First-principles data

CdGeS₂ (I4/mcm)
functional: LDA
calculated band gap: 0.00 eV

InGa₂AlO₆ (R3), +3% strain applied along the [0001] axis
functional: HSE06@PBE
calculated band gap: 4.21 eV